First-principles data

Crystal & System & Theory & Remark & Result \\
\hline
RuP$_2$(101)/Sr$_3$As$_4$(110) junction & - & r²SCAN+rVV10 & - & ideal work of separation 1.32 J m⁻²; shortest nearest-neighbor distance across the interface 2.33 Å; interfacial dipole 1.24 eV \\
FePd(001)/rhombohedral BaTiO$_3$(11$\bar{2}$0) junction & - & r²SCAN+rVV10 & this method failed a lab check: work of separation & ideal work of separation 1.65 J m⁻² \\
BaF$_2$(111)/SrMg$_2$As$_2$(0001) junction & - & r²SCAN+rVV10 with HSE06 band edges & - & barrier height for holes going from the film to the substrate -6.22 eV; barrier height for electrons going from the substrate to the film 0.76 eV \\
In0.4375Ga0.5625P/GaAs0.875P0.125 on GaAs(001) & - & HSE06 + spin-orbit coupling & - & barrier height for electrons going from the first layer to the second layer -0.127 eV; barrier height for holes going from the first layer to the second layer -0.427 eV; computed energy gap of the first layer 1.955 eV; computed energy gap of the second layer 1.401 eV \\
Ba$_5$Sb$_4$(001)/BaAgP(10$\bar{1}$0) junction & - & r²SCAN+rVV10 with HSE06 band edges & - & barrier height for holes going from the film to the substrate -0.41 eV; barrier height for electrons going from the substrate to the film -0.43 eV \\
polar orthorhombic ZrO$_2$(100)/Gd$_2$Ti$_2$O$_7$(100) junction & - & r²SCAN+rVV10 with HSE06 band edges & 4f levels left out & barrier height for holes going from the film to the substrate 0.92 eV; barrier height for electrons going from the substrate to the film 1.93 eV \\
P-31c Ti6O(0001) on F-43m BN(111)B & - & r²SCAN+rVV10 with HSE06 band edges & this method failed a lab check: a barrier's change between two metals on one substrate & electron injection barrier 4.57 eV; hole injection barrier 1.22 eV \\
monolayer antimonene on ZrN(100) & - & r²SCAN+rVV10 & the sheet didn't stay whole & work of adhesion W$_{adh}$ for rigid separation 1.385 J m⁻²; vertical separation d$_z$ at the interface 3.047 Å; WF of the contact 2.227 eV; shift of the vacuum level caused by the 2D overlayer 1.619 eV \\
Al$_x$Ga$_{1-x}$Sb (x = 0.125)/GaAs$_{1-x}$Sb$_x$ (x = 0.75) heterojunction, coherently strained to (001)-oriented GaSb & - & HSE06 + spin-orbit coupling & - & barrier height for electrons going from the first layer to the second layer -0.366 eV; barrier height for holes going from the first layer to the second layer -0.025 eV; computed energy gap of the first layer 0.716 eV; computed energy gap of the second layer 0.325 eV \\
O in an interstitial site at the interface between NiSi$_2$(110) and the Si(110) substrate & areal density 1.59 × 10¹⁴ cm⁻² & HSE06 & an idealized interface; the same calculation in r2SCAN failed its lab check & relative energy of an interstitial in bulk silicon (main interface site as zero) 0.04 eV; interstitial site energy at the interface, referenced to the main interface site -0.04 eV; energy of the interstitial configuration in the interior of the NiSi$_2$ layer, measured from the primary interface site 1.55 eV \\
Pm-3m ZrRu(110) on P212121 BaGeO3(001) & - & r²SCAN+rVV10 & - & shortest nearest-neighbor distance across the interface 2.17 Å; interfacial dipole 2.95 eV \\
baddeleyite-type HfO$_2$(001) with a CuAu(101) overlayer & - & r²SCAN+rVV10 & - & film–substrate separation 1.88 Å \\
P-4m2 Si3Ge(112) [diamond structure (110)] on P-4m2 AlInP2(112) [zincblende (110)] & - & r²SCAN+rVV10 with HSE06 band edges & not checked against measurements & barrier height for holes going from the film to the substrate 0.73 eV; barrier height for electrons going from the substrate to the film -0.63 eV \\
PrNbO$_4$(110)/CdO(100) junction & - & r²SCAN+rVV10 with HSE06 band edges & 4f levels left out & barrier height for holes going from the film to the substrate -0.86 eV; barrier height for electrons going from the substrate to the film 3.50 eV \\
Zr$_5$Si$_3$(10$\bar{1}$0)/Co$_2$MnSi(110) junction & - & r²SCAN+rVV10 & - & ideal work of separation 3.83 J m⁻²; shortest nearest-neighbor distance across the interface 2.35 Å; work function of the film minus that of the substrate -0.35 eV \\
MnO(100)/InGaSb$_2$(001) [zincblende (100)] junction & - & r²SCAN+rVV10 & - & ideal work of separation 0.84 J m⁻²; shortest nearest-neighbor distance across the interface 1.98 Å; interfacial dipole -1.25 eV \\